DFT results

Calculations on ScZn3AlO6 in R3m (-2.25% biaxial strain in the (11-20) plane, other dimensions held) with hybrid DFT (HSE06) yield a mean nearest-neighbour distance of 1.915 Å, a smallest first-neighbour distance of oxygen of 1.839 Å and a longest O–X distance (X = first-shell neighbor) of 2.110 Å.